First-principles data

B-Nb2O5 (C2/c), Re substituting for Nb, 1 in 8
functional: DFT (PBEsol)
remark: doubtful: two programs disagree under PBEsol
largest on-site spin moment: 0.577 μ_B

C5Ti4Zr2 (#12), Na_Zr, 1/6 substitution
functional: TM
remark: doubtful: it includes the strain energy of another functional's geometry
energy of substitution: 4.23 eV

Pb6SrY (#225), Ag_Pb, 1/24 substitution
functional: MS1
density of states within about 0.4 eV of the Fermi energy: 0.427 states/eV per atom

BaCaAu2 (Fm-3m), (110) surface, 5.3 Å film
functional: MS0
remark: doubtful: it includes the strain energy of another functional's geometry
surface energy γ: 0.38 J/m^2

Al13Mg3 (#38), neutral Vac_Al (site 7 of 7), 32-atom supercell, Mg-rich conditions
functional: DFT (PBEsol)
ΔEf: 0.94 eV

Hf3Zn2(101) surface (#123), film thickness 12.7 Å
functional: HSE06 hybrid DFT
remark: doubtful: it includes the strain energy of another functional's geometry
surface energy γ: 1.97 J/m^2

enargite AsCu3S4, Ni_As, 1/4 substitution
functional: HSE06 hybrid DFT
theoretical energy gap between occupied and unoccupied states: 0.000 eV

Ag2Ti3 (#139), neutral Vac_Ti (next to 8 Ti), cell size N_atoms = 25
functional: mBEEF
density of states within about 0.4 eV of the Fermi energy: 0.923 states/eV per atom

As2BeK2Rb2, (11-20) surface slab, ~8 Å thick, indexed on the ordered crystal's axes, outermost Be replaced by Fe
functional: SOGGA
ionization potential (IP): 2.56 eV

Cd2HgSe5Zn2(11-20) surface (#160), film thickness 8.3 Å
functional: SG4
remark: doubtful: it includes the strain energy of another functional's geometry
surface energy γ: 0.23 J/m^2

Co2SiZn(110) surface (#123), film thickness 11.4 Å
functional: DFT (PBEsol)
surface energy γ: 2.19 J/m^2

In2NSc6 (#225)
functional: r2SCAN+SOC
remark: doubtful: it includes the strain energy of another functional's geometry
enthalpy of formation: -0.86 eV atom⁻¹

zircon gadolinium vanadate, Ir_V, 1/6 substitution
functional: SOGGA11
net spin magnetisation per cell: 42 μ_B
largest on-site spin moment: 6.783 μ_B

ScPtGaAl (Cmc21)
functional: r2SCAN meta-GGA
unit-cell edge length a: 4.185 Å
b lattice parameter: 9.759 Å
c: 6.674 Å

ordered PdIn0.75Al0.25(110) surface (#123), film thickness 6.6 Å
functional: SevenNet-0 (machine-learned potential)
surface energy γ: 0.70 J/m^2

GaNZr2 (#166)
functional: r2SCAN meta-GGA
theoretical bandgap: 0.00 eV